{"compound": "cubic Cr3Sn", "space_group": "Pm-3n", "method": "DFT-LDA", "electronic density of states near the Fermi level (within about 0.2 eV) [states/eV per atom]": 0.891}
{"compound": "zinc-blende InP", "space_group": "F-43m", "system": "-0.75% biaxial strain in the (001) plane", "method": "Vashishta (force field)", "E(ε) − E(0) [meV per atom]": 0.856, "average in-plane stress (σxx + σyy)/2 (tensile > 0) [GPa]": -0.728}
{"compound": "tetragonal RuIrSi2", "space_group": "P4/mmm", "method": "PET-OMat-S (machine-learned potential)", "ΔEf [eV atom⁻¹]": -0.44}
{"compound": "cubic rhenium(VI) oxide", "space_group": "Pm-3m", "method": "SevenNet-0 (machine-learned potential)", "lowest optical-branch frequency at the BZ center (negative for an imaginary mode) [1/cm]": 117.8}